Computed values

When the Al-Si pair (Al$_{\mathrm{Hf}}$–Si$_{\mathrm{Hf}}$) in baddeleyite-type hafnia (q = -1) is calculated with r²SCAN, the Bader charge of O (one atom 2.9 Å from the defect's centre) is -1.38 e, the Bader charge of O (one atom 3.0 Å from the defect's centre) is -1.49 e, the Bader charge of Hf (one atom 3.1 Å from the defect's centre) is 2.63 e, the Bader charge of O (one atom 3.4 Å from the defect's centre) is -1.29 e, the Bader charge of O (one atom 3.5 Å from the defect's centre) is -1.41 e and the Bader charge of O (one atom 3.8 Å from the defect's centre) is -1.28 e. When an O atom (in C4H12NO3Si; bonded to 2 O) of the adsorbed product of the step O-SiMe2(NMe2)* + O3 → O-SiMe(NMe2)(CH2-OOOH)* (earlier: SiMe2(NMe2)2 binds at O-H and loses NMe2 as HNMe2) on SiO$_{2}$(101) (α-cristobalite, single SiOH: 4.9 nm⁻²) (θ = 0.61 nm⁻²) is calculated with r2SCAN on r2SCAN+rVV10 geometries (remark: the product may have lower forms), the Bader charge of O (ground state) is -0.06 e.